Q: What does r²SCAN give for PdGa3 (P42/mnm, No. 136)?
A: The magnetic moment is 0.00 Bohr magnetons per atom.